According to HISS, the oxygen vacancy (V_O) close to the interface of indium-terminated InP(001) with Al2O3 (0.1 Å into the amorphous Al2O3 from interface 1, the upper cation-terminated (001) face of InP against Al2O3) (remark: one site in one model; a metastable level in HSE06; includes a wider rearrangement of the stack; the same calculation in HSE06 missed its lab check) has an ε(+1/0) − E_VBM, InP of 0.39 eV.